At the DD-PBE0 level, interstitial H in amorphous In-Ga-Sn-Zn oxide (In:Ga:Sn:Zn = 2:1:1:2) (Fermi energy at E_C, chemical potential set by ½H₂) (remark: a learned potential made the glass; the activation energy is too high, to judge by measurements on In-Ga-Zn oxides) shows a spread (σ) between samples of the lowest formation energy plus long-range migration barrier, charge +1 of 0.13 eV.
According to r2SCAN, H interstitial in 3:1:2 (In:Sn:Zn) amorphous In-Sn-Zn oxide (Fermi energy at E_C, chemical potential set by ½H₂) (remark: a learned potential made the glass; the activation energy is too high, to judge by measurements on In-Ga-Zn oxides) has a spread (σ) between samples of the lowest formation energy plus long-range migration barrier, charge +1 of 0.10 eV.